Calculations on a substitutional copper impurity on a host site 4.0 Å below the stepped (321) face of molybdenum with RPBE on rescaled rev-vdW-DF2 geometries (remark: the same calculation in rev-vdW-DF2 missed its lab check on pure metals) yield an E_sub (Cu replacing Mo, solid Cu and Mo as references) of 1.07 eV.
With rev-vdW-DF2, we obtain for O-doped Ir(100) (one substitutional O in the topmost layer) (relaxed O position: off-site) (remark: this method missed its lab check on pure metals; the real surface reconstructs, unlike this one; metastable, as the impurity lies lower away from the site) a formation energy of substitutional O on the Ir site relative to H₂O(g) − H₂(g) and Ir(s) of 1.05 eV and a segregation energy E_seg with respect to the same type of site at a depth of 3.8 Å (negative if this site is favoured) of -3.30 eV.
With RPBE on rescaled rev-vdW-DF2 geometries, we obtain for I-doped Cu(111) (one substitutional dopant, site 4.1 Å below the surface) (remark: the same calculation in rev-vdW-DF2 missed its lab check on pure metals) an incorporation energy of I in place of Cu (I supplied by gaseous HI minus ½ H₂, displaced atom going to crystalline Cu) of 2.86 eV.
With rev-vdW-DF2, we obtain for W in place of one Ni atom 0.2 Å below the Al/Ni-terminated NiAl(110) surface (remark: this method missed its lab check on pure metals) a substitution energy of W for Ni relative to solid W and ferromagnetic bulk Ni of 2.51 eV and a segregation energy E_seg with respect to the same type of site at a depth of 4.2 Å (negative if this site is favoured) of 0.07 eV.
Calculations on S_Si in NbSi₂(10-12) (Si termination, depth 0.4 Å) with BEEF-vdW on rescaled rev-vdW-DF2 geometries (remark: the same calculation in rev-vdW-DF2 missed its lab check on pure metals) yield a formation energy of substitutional S on the Si site relative to H₂S(g) − H₂(g) and Si(s) of -1.25 eV and a segregation energy E_seg with respect to the same type of site at a depth of 4.1 Å (negative if this site is favoured) of -1.83 eV.
With r²SCAN+rVV10 on rescaled rev-vdW-DF2 geometries, we obtain for C in place of one Al atom 4.0 Å below the Al-terminated Al3Ta(110) surface (C relaxes off the site) (remark: the same calculation in rev-vdW-DF2 missed its lab check on pure metals) an energy cost of replacing one aluminum atom by carbon, relative to gaseous CH₄ less 2 H₂ and to solid aluminum of 3.55 eV.
Calculations on Nb_Si in CoSi₂(111) (Si termination, depth 6.1 Å) with RPBE on rescaled rev-vdW-DF2 geometries (remark: the same calculation in rev-vdW-DF2 missed its lab check on pure metals; the thin clean slab is slightly more stable with its upper planes slid) yield an E_sub (Nb replacing Si, solid Nb and Si as references) of 0.42 eV.
With BEEF-vdW on rescaled rev-vdW-DF2 geometries, we obtain for Si antisite (Ni site, 0.5 Å below the surface) in Ni/Si-terminated NiSi(111) (shortest axis b, longest axis c) (remark: the same calculation in rev-vdW-DF2 missed its lab check on pure metals; a host atom moved far off its site) a substitution energy of Si for Ni relative to solid Si and ferromagnetic bulk Ni of 0.85 eV and a segregation energy E_seg with respect to the same type of site at a depth of 4.0 Å (negative if this site is favoured) of -1.43 eV.